DFT results

SrSbS4 (No. 2), biaxially strained by +3% in the (001) plane, cell otherwise fixed; PBEsol (remark: doubtful); orientationally averaged effective hole mass (harmonic average): 1.208 m₀
C8H4N2S2 (No. 14), at p = 4.5 GPa; r²SCAN+D3(BJ); orientationally averaged effective hole mass (harmonic average): 1.722 m₀
Pb2P2O7 (No. 12); r2SCAN; orientationally averaged effective hole mass (harmonic average): 0.814 m₀; 50th-percentile optical transition energy: 8.775 eV
Bi4Se7S (No. 8), -2.4% strain along the [010] axis, no transverse cell relaxation; r²SCAN+D3(BJ); orientationally averaged effective hole mass (harmonic average): 0.259 m₀; energy relative to the unstrained structure: 3.886 meV per atom; axial stress under uniaxial loading (tensile positive): -1.867 GPa
strontium lead tungsten oxide SrPbW2O8 (No. 82); r2SCAN; orientationally averaged effective hole mass (harmonic average): 2.227 m₀
Ag6AsPS8 (Pm); r2SCAN; orientationally averaged effective hole mass (harmonic average): 0.932 m₀
Rb2Ga2As2O (C2/m); LDA; orientationally averaged effective hole mass (harmonic average): 0.426 m₀
MgCN2 (No. 194); TASK; orientationally averaged effective hole mass (harmonic average): 1.297 m₀
Rb2GeClBr5 (No. 107); HSE06 (remark: doubtful); orientationally averaged effective hole mass (harmonic average): 1.216 m₀
Cs2YbBrCl3 (Cmcm); mTASK (remark: doubtful); orientationally averaged effective hole mass (harmonic average): 2.684 m₀
SiGeS4 (I-4), -1% biaxial strain in the (100) plane; MS1 (remark: doubtful); orientationally averaged effective hole mass (harmonic average): 1.273 m₀
TiSi2O6 (No. 5), +3.6% strain along the [010] axis, no transverse cell relaxation; LDA (remark: doubtful); orientationally averaged effective hole mass (harmonic average): 2.437 m₀